Computed values

At the r2SCAN meta-GGA level, a substitutional Sn impurity at the Pt site (SnPt) in B20 PtAl in P213 (sublattice concentration 1/16) shows a D(E) averaged from about 0.4 eV below to about 0.4 eV above EF of 0.223 states/eV per atom.
At the r2SCAN+SOC level, Sr2Au4AgGa3 in C222 shows a D(E) averaged from about 0.4 eV below to about 0.4 eV above EF of 0.402 states/eV per atom.
According to r2SCAN meta-GGA, TiRuSi in Pnma has a D(E) averaged from about 0.4 eV below to about 0.4 eV above EF of 0.441 states/eV per atom.
At the BLYP level, Ca3Ni4Cu4 in I-42m shows a D(E) averaged from about 0.4 eV below to about 0.4 eV above EF of 0.634 states/eV per atom.
At the GAM level, W substituting for Mo (next to 8 Mo and 4 Ru) in Mo5Ru8Co in Cm (1 in 15) shows a D(E) averaged from about 0.4 eV below to about 0.4 eV above EF of 1.058 states/eV per atom.
At the HSEsol level, Ba2RhBiN in P4/mmm shows a D(E) averaged from about 0.4 eV below to about 0.4 eV above EF of 0.294 states/eV per atom.
According to GGA-PBEsol, a neutral Au vacancy in Ag2AuVS4 in I-42m (32-atom cell) has a D(E) averaged from about 0.4 eV below to about 0.4 eV above EF of 0.334 states/eV per atom.
At the vdW-DF2 level, TaZn3 in P63/mmc shows a D(E) averaged from about 0.4 eV below to about 0.4 eV above EF of 0.362 states/eV per atom.
At the HSE06 hybrid DFT level, a substitutional W impurity at the Mn site (WMn) (next to 3 Hf, 6 Mn and 3 Ti) in HfTi2Mn8Zn in P3m1 (12.5% W-doped) shows a D(E) averaged from about 0.4 eV below to about 0.4 eV above EF of 0.659 states/eV per atom.
According to HSE06+D3(BJ), a neutral Mo-site vacancy (VMo) (site 2 of 3) in TaMo3SSe7 in P3m1 (36-atom simulation cell) has a D(E) averaged from about 0.4 eV below to about 0.4 eV above EF of 0.321 states/eV per atom.
According to HISS, neutral interstitial N (N_i) in Ca2Ni3CuSi2 in P3m1 (32-atom simulation cell) has a D(E) averaged from about 0.4 eV below to about 0.4 eV above EF of 0.317 states/eV per atom.
At the OFR2 level, a substitutional Sc impurity at the Co site (ScCo) in dicobalt boride in I4/mcm (sublattice concentration 1/16) shows a D(E) averaged from about 0.4 eV below to about 0.4 eV above EF of 0.837 states/eV per atom, a spin polarisation near the Fermi level of -47.76 %, a total magnetic moment per cell of 14.68 Bohr magnetons and a maximum local spin moment of 1.420 Bohr magnetons.
At the DFT-LDA level, UCuO4 in P21/c shows a D(E) averaged from about 0.4 eV below to about 0.4 eV above EF of 0.400 states/eV per atom.
At the HSE06 hybrid DFT level, In3Ga2Te5 in C2/m shows a D(E) averaged from about 0.4 eV below to about 0.4 eV above EF of 0.368 states/eV per atom.
At the optB88-vdW level, TiV3C2Ge2 in P3m1 shows a D(E) averaged from about 0.4 eV below to about 0.4 eV above EF of 0.610 states/eV per atom.
At the GGA-PBEsol level, a neutral Si-site vacancy (VSi) (next to 1 Ge, 4 Si, 1 Ta and 4 W) in TaWGeSi3 in P4mm (24-atom simulation cell) shows a D(E) averaged from about 0.4 eV below to about 0.4 eV above EF of 0.359 states/eV per atom.
At the r2SCAN meta-GGA level, BaAuSbSe3 in P21/m shows a D(E) averaged from about 0.4 eV below to about 0.4 eV above EF of 0.100 states/eV per atom.
According to HSE06 hybrid DFT, a neutral Ni-site vacancy (VNi) (8-fold site) in Sc2Ni3Sn2 in R3m (28-atom simulation cell) has a D(E) averaged from about 0.4 eV below to about 0.4 eV above EF of 0.517 states/eV per atom.
According to HISS, HfZr2N in Immm has a D(E) averaged from about 0.4 eV below to about 0.4 eV above EF of 0.359 states/eV per atom.
At the HISS level, a substitutional Pb impurity at the In site (PbIn) (site 3 of 5) in Ca3In12Sn in P4/mmm (sublattice concentration 1/24) shows a D(E) averaged from about 0.4 eV below to about 0.4 eV above EF of 0.403 states/eV per atom.
According to WC, CsCl-type cobalt aluminide has a D(E) averaged from about 0.4 eV below to about 0.4 eV above EF of 0.497 states/eV per atom.
At the GGA-PBEsol level, In substituting for Sb in La5Ir2Sb in Fmmm (1 in 4) shows a D(E) averaged from about 0.4 eV below to about 0.4 eV above EF of 0.945 states/eV per atom.
According to r2SCAN+D3(BJ)-ATM, V3C in Pmmn has a D(E) averaged from about 0.4 eV below to about 0.4 eV above EF of 0.585 states/eV per atom.
According to OFR2, a substitutional Re impurity at the Mo site (ReMo) in molybdenum phosphide in P3m1 (sublattice concentration 1/18) has a D(E) averaged from about 0.4 eV below to about 0.4 eV above EF of 0.396 states/eV per atom.